DFT results

the reaction HCO* → CH* + O* on Ru(0001); r2SCAN+rVV10//rev-vdW-DF2 (remark: not checked against measurements); reaction energy (each species adsorbed separately): -1.51 eV